DFT results

| crystal | system | theory | remark | k$_{ion}$ (Maxwellian electrons, k$_{BT}$ = 2 eV) [m³/s] | k$_{ion}$ (Maxwellian electrons, k$_{BT}$ = 3 eV) [m³/s] | k$_{ion}$ (Maxwellian electrons, k$_{BT}$ = 5 eV) [m³/s] | k$_{ion}$ (Maxwellian electrons, k$_{BT}$ = 10 eV) [m³/s] |
|---|---|---|---|---|---|---|---|
| gaseous B(SiH3)3 | name: tris(silyl)borane | binary-encounter-Bethe (BEB) theory on Hartree-Fock orbitals with an ωB97M-V threshold | not checked against measurements | 4.4e-16 | 3.7e-15 | 2.4e-14 | 1.2e-13 |